{"formula": "K at an Ti site in a-TiB2", "case": "mean over sites", "xc": "DFT-r2SCAN", "remark": "not checked against measurements; a learned potential made the glass", "ΔE_sub, reference: bulk K, bulk Ti [eV]": 6.33}
{"formula": "β-gallium sesquioxide", "sg": "No. 12", "case": "molybdenum-on-gallium substitution, tetrahedral Ga site, charge +1, 2 unpaired electrons, no free-carrier scattering, 1e20 defects/cm³", "xc": "HSE06 (partly with r2SCAN force constants) + T-matrix and Boltzmann transport", "remark": "the same calculation in r2SCAN missed its lab check on dopants that give free carriers; leaves out scattering by the defect's spin or reorientation; the longest shear waves are probably too slow", "average defect scattering rate of 1 THz phonons from mass contrast alone [ns⁻¹]": 0.012}
{"formula": "low-density amorphous InGaZnO4 (4.75 g/cm³)", "case": "O atom (neighbours Zn at 1.85 Å (which has 3 O), Zn at 1.93 Å (4 O), In at 2.04 Å (4 O); 2.91 Å from the defect) at an O vacancy (charge 0; the missing O was bonded to 1 In and 1 Ga; nearest metals In at 1.6 Å, Ga at 1.6 Å, In at 3.2 Å, Zn at 3.6 Å and Ga at 3.8 Å), 1 eV broadening, energy scale calibrated to ZnO's measured peak", "xc": "LAK with a full core hole on r2SCAN geometries", "remark": "such values missed their lab check; a learned potential made the glass", "E_onset (O K-edge, σ = 0.25 Mb) [eV]": 531.76, "O K-edge XAS centroid (528–548 eV) [eV]": 538.22, "photon energy of the 1st of 3 absorption maxima at the oxygen K edge [eV]": 533.8, "O K-edge XAS peak position (peak 2 of 3) [eV]": 537.4, "O K-edge XAS peak energy E_peak (3rd of 3) [eV]": 543.4}
{"formula": "gas-phase ligand exchange Cu(P(CH3)3)(acac) + BH3 → CuH(P(CH3)3) + BH2OC(CH3)(CHC(CH3)(O))", "case": "acac: acetylacetonate", "xc": "ωB97X-D3(BJ)", "Cu–H internuclear separation for the new bond in the first-listed product [Å]": 1.54, "Cu–H Mayer bond order in the first product (new bond)": 0.95, "Hirshfeld atomic charge of copper in product 1 [e]": 0.06, "length of the newly formed B–O bond in the second product [Å]": 1.53, "Mayer bond order of the new B-O bond in the second product": 1.58, "Hirshfeld atomic charge of B in the second reaction product [e]": 0.06}